Computed values

Task: estimate the GGA-PBEsol result for GaPd4La (space group Cmmm).
Answer: incompressibility 141 GPa